Computed values

DFT (r2SCAN) run on LiCrSe in P4/nmm finished: net magnetic moment μ = 0.00 Bohr magnetons per atom
DFT (r2SCAN) run on Cr7Ni2Sb8 in P1 finished: net magnetic moment μ = 1.35 Bohr magnetons per atom